DFT results

[LAK on r2SCAN geometries] non-crystalline InGaZnO4, O atom (bonded to 2 In, 1 Ga and 1 Zn; 3.29 Å from the defect) at an O vacancy (charge +2; the missing O was bonded to 1 Ga and 3 Zn; nearest metals Zn at 2.1 Å, Zn at 2.6 Å, Zn at 2.7 Å, Ga at 2.9 Å and In at 3.5 Å) (remark: such values missed their lab check; a learned potential made the glass): C_Q (e²qQ/h) of ¹⁷O = 2.37 MHz